Calculations on orthorhombic Al4NiPt2Co (Amm2) (biaxially strained by +1.5% in the ordered crystal's own (001) plane) with RPBE (remark: doubtful: a missing or small moment may come from starting with too little spin, or none) yield a near-Fermi-level density of states (DOS, window half-width ≈ 0.4 eV) of 0.494 states/eV per atom.
With GGA-PBEsol, we obtain for rock-salt niobium carbide (Fm-3m) a near-Fermi-level density of states (DOS, window half-width ≈ 0.4 eV) of 0.355 states/eV per atom.
With vdW-DF2, we obtain for LaAgSb2 (P4/nmm) (remark: doubtful) a near-Fermi-level density of states (DOS, window half-width ≈ 0.4 eV) of 0.270 states/eV per atom.
With GGA-PBE, we obtain for a neutral Hg vacancy in Ba2CuHgS4 (P4/mmm) (32-atom cell) (remark: doubtful) a near-Fermi-level density of states (DOS, window half-width ≈ 0.4 eV) of 0.312 states/eV per atom.
With r2SCAN+D3(BJ), we obtain for a neutral nitrogen vacancy (VN) in trigonal AlGaNAs (P3m1) (36 atoms per supercell) a near-Fermi-level density of states (DOS, window half-width ≈ 0.4 eV) of 0.189 states/eV per atom.
Calculations on neutral carbon at an interstitial site (C_i) in tetragonal NiCo3Si8 (I4/mmm) (24 atoms per supercell) with AM05 yield a near-Fermi-level density of states (DOS, window half-width ≈ 0.4 eV) of 0.197 states/eV per atom.
With GGA-PBE, we obtain for a neutral nitrogen vacancy (VN) (next to 6 Zr) in trigonal NbZrN2 (P-3m1) (32 atoms per supercell) a near-Fermi-level density of states (DOS, window half-width ≈ 0.4 eV) of 0.348 states/eV per atom.
With GGA-PBEsol, we obtain for an antimony-on-palladium substitution (SbPd) (site 2 of 3) in tetragonal palladium(II) selenide (P42/m) (substituted fraction x = 1/16) (remark: doubtful: the average over energy may be far from the value at the Fermi level itself, and can even change the other way) a near-Fermi-level density of states (DOS, window half-width ≈ 0.4 eV) of 0.256 states/eV per atom.
With GGA-PBEsol, we obtain for a zinc-on-gallium substitution (ZnGa) in tetragonal GaPd5As (P4/mmm) (substituted fraction x = 1/4) a near-Fermi-level density of states (DOS, window half-width ≈ 0.4 eV) of 0.212 states/eV per atom.
Calculations on a zirconium-on-titanium substitution (ZrTi) (site 2 of 2) in tetragonal In2CoTi5N2 (I4/mmm) (20% Zr doping) with r²SCAN (remark: not the ground state) yield a near-Fermi-level density of states (DOS, window half-width ≈ 0.4 eV) of 0.690 states/eV per atom, a spin polarization ratio near the Fermi energy of -16.97 %, a cell spin magnetic moment of 2.81 μ_B and a maximum atom-resolved spin moment of 1.389 μ_B.
Calculations on triclinic Ga4Ru3 (P-1) with r²SCAN yield a near-Fermi-level density of states (DOS, window half-width ≈ 0.4 eV) of 0.668 states/eV per atom.
Calculations on trigonal SnGe4C (P3m1) with MS2 yield a near-Fermi-level density of states (DOS, window half-width ≈ 0.4 eV) of 0.168 states/eV per atom.
Calculations on a phosphorus-on-carbon substitution (PC) (next to 4 Si) in monoclinic NbSi4C5 (Cm) (substituted fraction x = 1/25) with GGA-PBE yield a near-Fermi-level density of states (DOS, window half-width ≈ 0.4 eV) of 0.231 states/eV per atom.
With GGA-PBEsol, we obtain for an arsenic-on-silicon substitution (AsSi) in orthorhombic TaTiSi2 (Immm) ((010) biaxial strain ε_∥ = +1% (ordered-cell indexing), 1 of 16 sublattice sites) a near-Fermi-level density of states (DOS, window half-width ≈ 0.4 eV) of 0.517 states/eV per atom.
With r²SCAN, we obtain for a substitutional gold atom (AuAg) in face-centered cubic silver (substituted fraction x = 1/27) (remark: doubtful) a near-Fermi-level density of states (DOS, window half-width ≈ 0.4 eV) of 0.274 states/eV per atom.
Calculations on a neutral gold-on-thorium antisite defect (AuTh) in orthorhombic AuTh (Cmcm) (24 atoms per supercell) with DFT-LDA yield a near-Fermi-level density of states (DOS, window half-width ≈ 0.4 eV) of 1.009 states/eV per atom.
With GGA-PBE, we obtain for L10 PtPd (P4/mmm) a near-Fermi-level density of states (DOS, window half-width ≈ 0.4 eV) of 1.584 states/eV per atom and a mixing enthalpy (reference states: Pd and Pt, both in space group Fm-3m) of -24.37 meV/atom.
Calculations on Cl substituting for Se (next to 3 Sb) in SbVSe4 (P-6m2) (25% Cl) with DFT-LDA yield a near-Fermi-level density of states (DOS, window half-width ≈ 0.4 eV) of 0.399 states/eV per atom, a spin polarization ratio near the Fermi energy of -14.47 %, a cell spin magnetic moment of 0.821 μ_B and a maximum atom-resolved spin moment of 0.812 μ_B.
With DFT-LDA, we obtain for cubic Sc3ThAs4 (Pm-3m) a near-Fermi-level density of states (DOS, window half-width ≈ 0.4 eV) of 0.320 states/eV per atom.
With LAK, we obtain for a neutral antimony vacancy (VSb) in cubic La4Sb3 (I-43d) (28 atoms per supercell) a near-Fermi-level density of states (DOS, window half-width ≈ 0.4 eV) of 0.911 states/eV per atom.
Calculations on trigonal AlInScAs3 (P3m1) with r²SCAN yield a near-Fermi-level density of states (DOS, window half-width ≈ 0.4 eV) of 0.227 states/eV per atom.
With GGA-PBEsol, we obtain for a gold-on-iron substitution (AuFe) in tetragonal FeMnTi2 (P4/mmm) (biaxial ε_∥ = +1.5% on (001), doping level 1/8) a near-Fermi-level density of states (DOS, window half-width ≈ 0.4 eV) of 0.711 states/eV per atom, a spin polarization ratio near the Fermi energy of -25.42 %, a cell spin magnetic moment of 3.04 μ_B and a maximum atom-resolved spin moment of 0.691 μ_B.
Calculations on a neutral manganese vacancy (VMn) in hexagonal NiMnP (P-62m) (27 atoms per supercell) with GGA-PBE yield a near-Fermi-level density of states (DOS, window half-width ≈ 0.4 eV) of 0.611 states/eV per atom, a spin polarization ratio near the Fermi energy of -34.95 %, a cell spin magnetic moment of 18.87 μ_B and a maximum atom-resolved spin moment of 2.492 μ_B.
With GGA-PBE, we obtain for Ge substituting for Si (site 1 of 2) in TiPtSi2 (Pmn21) (12.5% Ge) a near-Fermi-level density of states (DOS, window half-width ≈ 0.4 eV) of 0.431 states/eV per atom.
Calculations on a neutral Zr vacancy in ZrNbCN (R3m) (28-atom cell) with r²SCAN yield a near-Fermi-level density of states (DOS, window half-width ≈ 0.4 eV) of 0.246 states/eV per atom.
With GGA-PBE, we obtain for a chromium-on-molybdenum substitution (CrMo) (site 3 of 3) in monoclinic Mo5W2 (C2/m) (substituted fraction x = 1/20) a near-Fermi-level density of states (DOS, window half-width ≈ 0.4 eV) of 0.612 states/eV per atom.
Calculations on an antimony-on-tin substitution (SbSn) (5-fold site) in tetragonal Sn2Cu2La (P4/nmm) (12.5% Sb doping) with GGA-PBE yield a near-Fermi-level density of states (DOS, window half-width ≈ 0.4 eV) of 0.341 states/eV per atom.
Calculations on a hafnium-on-vanadium substitution (Hf_V) (3-fold site) in orthorhombic V5B2Si (Fmmm) (substituted fraction x = 1/20) with r²SCAN yield a near-Fermi-level density of states (DOS, window half-width ≈ 0.4 eV) of 0.441 states/eV per atom.
Calculations on zirconium carbosulfide MAX phase with LAK yield a near-Fermi-level density of states (DOS, window half-width ≈ 0.4 eV) of 0.219 states/eV per atom.
With GFN1-xTB (tight binding), we obtain for a neutral C vacancy in Si5C (I-4m2) (54-atom cell) a near-Fermi-level density of states (DOS, window half-width ≈ 0.4 eV) of 0.186 states/eV per atom.
Calculations on cubic Zn2RuLi (Fm-3m) with GGA-PBEsol yield a near-Fermi-level density of states (DOS, window half-width ≈ 0.4 eV) of 0.493 states/eV per atom.
With GFN1-xTB (tight binding), we obtain for a neutral Cu interstitial in Ge7C (P-43m) (32-atom cell) a near-Fermi-level density of states (DOS, window half-width ≈ 0.4 eV) of 0.167 states/eV per atom.